{"compound": "Y2NiPd3Ge4", "space_group": "P-4m2", "method": "DFT (r2SCAN)", "4s orbital population per Ge atom (occupied states)": 1.4, "occupied Ge 4s band center relative to the Fermi level [eV]": -9.09, "4p orbital population per Ge atom (occupied states)": 2.9, "occupied Ge 4p band center relative to the Fermi level [eV]": -3.51}
{"compound": "Ba2ZnTeO6", "space_group": "R-3m", "method": "DFT (r2SCAN)", "5p orbital population per Ba atom (occupied states)": 5.9, "barium 5p band centre (filled states only, valence band top at zero) [eV]": -10.60, "3d orbital population per Zn atom (occupied states)": 9.9, "zinc 3d band centre (filled states only, valence band top at zero) [eV]": -4.52, "5s orbital population per Te atom (occupied states)": 0.7, "tellurium 5s band centre (filled states only, valence band top at zero) [eV]": -9.07}
{"compound": "Au5Zn4Ga", "space_group": "P4/mmm", "method": "DFT (r2SCAN)", "4p orbital population per Ga atom (occupied states)": 2.4, "occupied Ga 4p band center relative to the Fermi level [eV]": -4.47}
{"compound": "Au6AlGe2", "space_group": "C2/m", "method": "DFT (r2SCAN)", "4p orbital population per Ge atom (occupied states)": 2.7, "occupied Ge 4p band center relative to the Fermi level [eV]": -4.19}
{"compound": "TiCu2Zn", "space_group": "Fm-3m", "method": "DFT (r2SCAN)", "3d orbital population per Ti atom (occupied states)": 3.2, "occupied Ti 3d band center relative to the Fermi level [eV]": -1.88, "3d orbital population per Cu atom (occupied states)": 9.7, "occupied Cu 3d band center relative to the Fermi level [eV]": -3.46, "3d orbital population per Zn atom (occupied states)": 10, "occupied Zn 3d band center relative to the Fermi level [eV]": -7.30}
{"compound": "MgHfPt6", "space_group": "P4/mmm", "method": "DFT (r2SCAN)", "5d orbital population per Hf atom (occupied states)": 3.0, "occupied Hf 5d band center relative to the Fermi level [eV]": -3.72, "5d orbital population per Pt atom (occupied states)": 9.0, "occupied Pt 5d band center relative to the Fermi level [eV]": -3.42}
{"compound": "La4Ir2Zn", "space_group": "Cm", "method": "DFT (r2SCAN)", "3d orbital population per Zn atom (occupied states)": 9.9, "occupied Zn 3d band center relative to the Fermi level [eV]": -7.41}
{"compound": "Li4ThSe4", "space_group": "C2/m", "method": "DFT (r2SCAN)", "6d orbital population per Th atom (occupied states)": 2.4, "5f orbital population per Th atom (occupied states)": 0.7, "thorium 5f band centre (filled states only, valence band top at zero) [eV]": -0.89, "4p orbital population per Se atom (occupied states)": 4.9, "selenium 4p band centre (filled states only, valence band top at zero) [eV]": -1.38}
{"compound": "ZnRuTaO6", "space_group": "P4_2nm", "method": "DFT (r2SCAN)", "3d orbital population per Zn atom (occupied states)": 9.9, "zinc 3d band centre (filled states only, valence band top at zero) [eV]": -4.68, "4d orbital population per Ru atom (occupied states)": 5.5, "ruthenium 4d band centre (filled states only, valence band top at zero) [eV]": -4.23, "5d orbital population per Ta atom (occupied states)": 2.3, "tantalum 5d band centre (filled states only, valence band top at zero) [eV]": -4.40}
{"compound": "SrCu2GaSi", "space_group": "Imm2", "method": "DFT (r2SCAN)", "3p orbital population per Si atom (occupied states)": 3.4, "occupied Si 3p band center relative to the Fermi level [eV]": -2.98}
{"compound": "EuAuAl", "space_group": "Pnma", "method": "DFT (r2SCAN)", "5d orbital population per Eu atom (occupied states)": 1.8, "occupied Eu 5d band center relative to the Fermi level [eV]": -2.89, "4f orbital population per Eu atom (occupied states)": 6.8, "occupied Eu 4f band center relative to the Fermi level [eV]": -0.39, "5d orbital population per Au atom (occupied states)": 9.5, "occupied Au 5d band center relative to the Fermi level [eV]": -5.25}
{"compound": "ordered Cs0.5K1.5AgSb", "space_group": "Pm", "method": "r2SCAN+rVV10", "5s orbital population per Sb atom (occupied states)": 1.7, "antimony 5s band centre (filled states only, valence band top at zero) [eV]": -8.02, "5p orbital population per Sb atom (occupied states)": 4.5, "antimony 5p band centre (filled states only, valence band top at zero) [eV]": -0.81}
{"compound": "RbUV2O8", "space_group": "P-3m1", "method": "r2SCAN+U", "3d orbital population per V atom (occupied states)": 2.9, "vanadium 3d band centre (filled states only, valence band top at zero) [eV]": -3.69, "2p orbital population per O atom (occupied states)": 4.7, "oxygen 2p band centre (filled states only, valence band top at zero) [eV]": -2.77}
{"compound": "In7Bi", "space_group": "Fm-3m", "method": "DFT (r2SCAN)", "5s orbital population per In atom (occupied states)": 1.4, "occupied In 5s band center relative to the Fermi level [eV]": -4.43, "5p orbital population per In atom (occupied states)": 1.6, "occupied In 5p band center relative to the Fermi level [eV]": -3.63, "6s orbital population per Bi atom (occupied states)": 1.8, "occupied Bi 6s band center relative to the Fermi level [eV]": -10.67}
{"compound": "PtInGa", "space_group": "Pnma", "method": "DFT (r2SCAN)", "5d orbital population per Pt atom (occupied states)": 9.0, "occupied Pt 5d band center relative to the Fermi level [eV]": -3.72, "5s orbital population per In atom (occupied states)": 1.0, "occupied In 5s band center relative to the Fermi level [eV]": -6.16, "5p orbital population per In atom (occupied states)": 1.9, "occupied In 5p band center relative to the Fermi level [eV]": -3.88}
{"compound": "C18H26N2O14S2", "space_group": "P-1", "method": "r2SCAN+rVV10", "2p orbital population per N atom (occupied states)": 3.6, "nitrogen 2p band centre (filled states only, valence band top at zero) [eV]": -7.40, "3p orbital population per S atom (occupied states)": 1.5, "sulfur 3p band centre (filled states only, valence band top at zero) [eV]": -6.97}
{"compound": "Tl2TeI2Br4", "space_group": "I4/m", "method": "r2SCAN+rVV10", "5p orbital population per I atom (occupied states)": 5.1, "iodine 5p band centre (filled states only, valence band top at zero) [eV]": -1.51, "4p orbital population per Br atom (occupied states)": 5.3, "bromine 4p band centre (filled states only, valence band top at zero) [eV]": -1.83}
{"compound": "MnFe2SnC", "space_group": "C2/m", "method": "DFT (r2SCAN)", "3d orbital population per Mn atom (occupied states)": 5.7, "occupied Mn 3d band center relative to the Fermi level [eV]": -2.86, "3d orbital population per Fe atom (occupied states)": 6.7, "occupied Fe 3d band center relative to the Fermi level [eV]": -2.91, "5s orbital population per Sn atom (occupied states)": 1.5, "occupied Sn 5s band center relative to the Fermi level [eV]": -8.75}
{"compound": "ordered Zr1.5Ti0.5CSe", "space_group": "P3m1", "method": "DFT (r2SCAN)", "4d orbital population per Zr atom (occupied states)": 3.0, "occupied Zr 4d band center relative to the Fermi level [eV]": -3.46, "3d orbital population per Ti atom (occupied states)": 2.8, "occupied Ti 3d band center relative to the Fermi level [eV]": -2.74, "2p orbital population per C atom (occupied states)": 3.3, "occupied C 2p band center relative to the Fermi level [eV]": -3.47}
{"compound": "NdCrOS2", "space_group": "C2/m", "method": "DFT (r2SCAN)", "3p orbital population per S atom (occupied states)": 4.7, "sulfur 3p band centre (filled states only, valence band top at zero) [eV]": -3.10}
{"compound": "SrCo2(HAsO4)(AsO4)(OH)·H2O", "space_group": "P2_1/c", "method": "r2SCAN+U", "3d orbital population per Co atom (occupied states)": 7.2, "cobalt 3d band centre (filled states only, valence band top at zero) [eV]": -2.25, "1s orbital population per H atom (occupied states)": 0.3, "hydrogen 1s band centre (filled states only, valence band top at zero) [eV]": -7.43, "4s orbital population per As atom (occupied states)": 0.5, "arsenic 4s band centre (filled states only, valence band top at zero) [eV]": -9.30}
{"compound": "Ta5Ru6Sb", "space_group": "Immm", "method": "DFT (r2SCAN)", "5p orbital population per Sb atom (occupied states)": 3.3, "occupied Sb 5p band center relative to the Fermi level [eV]": -5.25}
{"compound": "C15H8F2O", "space_group": "Pmn2_1", "method": "r2SCAN+rVV10", "2p orbital population per F atom (occupied states)": 5.3, "fluorine 2p band centre (filled states only, valence band top at zero) [eV]": -6.32}
{"compound": "SrLa5As6", "space_group": "C2/m", "method": "r2SCAN+rVV10", "5d orbital population per La atom (occupied states)": 1.9, "4f orbital population per La atom (occupied states)": 0.2, "occupied La 4f band center relative to the Fermi level [eV]": -0.71, "4s orbital population per As atom (occupied states)": 1.6, "occupied As 4s band center relative to the Fermi level [eV]": -9.12, "4p orbital population per As atom (occupied states)": 4.0}
{"compound": "Na3Tl3HgCl8", "space_group": "R-3m", "method": "r2SCAN+rVV10", "6s orbital population per Tl atom (occupied states)": 1.9, "thallium 6s band centre (filled states only, valence band top at zero) [eV]": -3.11, "6p orbital population per Tl atom (occupied states)": 0.8, "5d orbital population per Hg atom (occupied states)": 10, "mercury 5d band centre (filled states only, valence band top at zero) [eV]": -5.42, "3p orbital population per Cl atom (occupied states)": 5.6}
{"compound": "BaPd2InSi", "space_group": "P4/nmm", "method": "DFT (r2SCAN)", "5p orbital population per Ba atom (occupied states)": 5.9, "occupied Ba 5p band center relative to the Fermi level [eV]": -13.38, "4d orbital population per Pd atom (occupied states)": 9.4, "occupied Pd 4d band center relative to the Fermi level [eV]": -3.36, "5s orbital population per In atom (occupied states)": 1.3, "occupied In 5s band center relative to the Fermi level [eV]": -5.40}
{"compound": "C13H11Cl2N", "space_group": "P-1", "method": "r2SCAN+rVV10", "3p orbital population per Cl atom (occupied states)": 5.1, "chlorine 3p band centre (filled states only, valence band top at zero) [eV]": -3.17}
{"compound": "CuAuSeS3", "space_group": "P2_1/m", "method": "DFT (r2SCAN)", "3d orbital population per Cu atom (occupied states)": 9.7, "copper 3d band centre (filled states only, valence band top at zero) [eV]": -2.09, "5d orbital population per Au atom (occupied states)": 9.3, "gold 5d band centre (filled states only, valence band top at zero) [eV]": -4.75, "4p orbital population per Se atom (occupied states)": 4.6, "selenium 4p band centre (filled states only, valence band top at zero) [eV]": -2.85}
{"compound": "La3Co4Sn4", "space_group": "C2/m", "method": "DFT (r2SCAN)", "5d orbital population per La atom (occupied states)": 2.2, "occupied La 5d band center relative to the Fermi level [eV]": -2.01, "4f orbital population per La atom (occupied states)": 0.2, "occupied La 4f band center relative to the Fermi level [eV]": -1.38, "3d orbital population per Co atom (occupied states)": 7.8, "occupied Co 3d band center relative to the Fermi level [eV]": -2.20}
{"compound": "Ce3PN5", "space_group": "I4/mcm", "method": "DFT (r2SCAN)", "2p orbital population per N atom (occupied states)": 4.0, "nitrogen 2p band centre (filled states only, valence band top at zero) [eV]": -3.68}
{"compound": "ordered Ba0.5Sr0.5ZnF4", "space_group": "I-4", "method": "DFT (r2SCAN)", "5p orbital population per Ba atom (occupied states)": 5.9, "barium 5p band centre (filled states only, valence band top at zero) [eV]": -8.60, "3d orbital population per Zn atom (occupied states)": 9.9, "zinc 3d band centre (filled states only, valence band top at zero) [eV]": -2.60, "2p orbital population per F atom (occupied states)": 5.8, "fluorine 2p band centre (filled states only, valence band top at zero) [eV]": -1.76}
{"compound": "La6OsPt2Cl3", "space_group": "C2/m", "method": "r2SCAN+rVV10", "5d orbital population per La atom (occupied states)": 2.0, "occupied La 5d band center relative to the Fermi level [eV]": -2.50, "4f orbital population per La atom (occupied states)": 0.2, "occupied La 4f band center relative to the Fermi level [eV]": -2.59, "5d orbital population per Os atom (occupied states)": 7.0, "occupied Os 5d band center relative to the Fermi level [eV]": -2.33}